Calculated properties

crystal  space group  case  method  remark  result
tetragonal Fe3Ti5  P4/mmm  -  r2SCAN  the magnetic order is undecided  net magnetic moment μ 0.05 μB per atom
rhombohedral Al36IrTi36Zr35  R-3m  -  r2SCAN  -  mean atomic volume 18.4 Å3/atom
triclinic Zn2Zr13  P-1  (100) face  r2SCAN  -  vacuum work function 3.68 eV
orthorhombic AsS4Sc5  Immm  -  RPBE  -  E_ads(N) from RPBE 0.74 eV
monoclinic PtTeY4  P2_1/m  -  r2SCAN  -  density ρ 6.67 g/cm^3; E_hull (compound itself excluded from the hull) 42 meV per atom; atomization energy per atom 5.08 eV atom⁻¹
tetragonal B2Ta3  P4/mbm  (111) face  PBEsol  -  vacuum work function 4.61 eV
triclinic Ag40Au15Hg  P1  -  r2SCAN  -  calculated E_gap 0.00 eV
Y2Cd  I4/mmm  -  r2SCAN+rVV10  -  shear modulus 30 GPa; Young's modulus of elasticity 76 GPa